Calculated properties

BiInAg(010) slab in Imm2, thickness t = 8.4 Å | GGA-PBEsol | electronic DOS in a window of about ±0.2 eV centered on the Fermi energy: 0.555 states/eV per atom
Hf2WTiC4 in C2/m | GGA-PBE | electronic DOS in a window of about ±0.2 eV centered on the Fermi energy: 0.310 states/eV per atom
Ga<sub>3</sub>Ge<sub>2</sub>(10-11) slab in R-3m, thickness t = 5.3 Å | r²SCAN (remark: doubtful) | electronic DOS in a window of about ±0.2 eV centered on the Fermi energy: 0.480 states/eV per atom
NiPdGe<sub>2</sub>(010) slab in P2<sub>1</sub>/m, thickness t = 7.1 Å | GGA-PBEsol | electronic DOS in a window of about ±0.2 eV centered on the Fermi energy: 0.480 states/eV per atom
B20 nickel monosilicide(001) slab, thickness t = 11.3 Å | GGA-PBEsol | electronic DOS in a window of about ±0.2 eV centered on the Fermi energy: 0.362 states/eV per atom
W<sub>6</sub>Ta(010) slab in Fmmm, thickness t = 4.5 Å | GGA-PBEsol (remark: doubtful) | electronic DOS in a window of about ±0.2 eV centered on the Fermi energy: 1.051 states/eV per atom
D03 W<sub>3</sub>Ta(110) slab, thickness t = 6.7 Å | GGA-PBE (remark: doubtful) | electronic DOS in a window of about ±0.2 eV centered on the Fermi energy: 1.005 states/eV per atom
SnZrS<sub>2</sub>Se<sub>2</sub> in P2/m, two-dimensional crystal, 2 ML | r²SCAN+rVV10+SOC (remark: doubtful) | electronic DOS in a window of about ±0.2 eV centered on the Fermi energy: 0.072 states/eV per atom
ScAg, (110) film, about 7 Å thick, with Lu for the outermost Sc | r²SCAN | electronic DOS in a window of about ±0.2 eV centered on the Fermi energy: 0.834 states/eV per atom
1T-PtSSe, two-dimensional crystal, 5 ML | rev-vdW-DF2 | electronic DOS in a window of about ±0.2 eV centered on the Fermi energy: 0.173 states/eV per atom
Ni<sub>4</sub>PtFe<sub>5</sub>(110) slab in P4/mmm, thickness t = 3.6 Å | GGA-PBEsol | electronic DOS in a window of about ±0.2 eV centered on the Fermi energy: 1.061 states/eV per atom | near-E<sub>F</sub> spin polarization: -58.93 % | highest spin moment of any atom: 2.915 Bohr magnetons
LaBi2 in Cmce, (110) surface, 9.2 Å film | GGA-PBEsol | electronic DOS in a window of about ±0.2 eV centered on the Fermi energy: 0.814 states/eV per atom